Simulation summary

| compound | space group | system | functional | computed band gap E_g [eV] |
|---|---|---|---|---|
| In2SeS | - | sheet | HSE | 2.67 |
| GeTiO₄ | Cmmm | - | HSE | 2.86 |